Calculated properties

## thermal ALD of Ir on Ir(100) from Ir(acac)3, then O3, doses: 10 Pa for 2 s then 100 Pa for 10 s, with 5 s purges, acac: acetylacetonate
a mean-field microkinetic model on optB88-vdW//rev-vdW-DF2 (worse than guessing on published processes) results
remark: this model missed its lab check; the model has no sink for the precursor's carbon, so any that stays limits growth; saturation is unsure, as dense layers rebuild the surface; self-limited growth
net Ir atom uptake per ALD cycle at 100 °C: 0.97 atoms/nm²
net Ir atom uptake per ALD cycle at 200 °C: 0.94 atoms/nm²
net Ir atom uptake per ALD cycle at 300 °C: 1.0 atoms/nm²